We ran B3LYP on BGeLi3O5 (P2_1/c) and found that its formation energy from the elements is -2.28 eV per atom. We ran r2SCAN+rVV10 on AsCaGe (P2_1/c) and found that its formation energy from the elements is -0.78 eV per atom. When H3INa2O6 (R3) is calculated with r2SCAN+rVV10, the formation energy from the elements is -1.12 eV per atom. We ran r2SCAN on ordered WSe1.5S0.5 (Cm) and found that its formation energy from the elements is -0.68 eV per atom.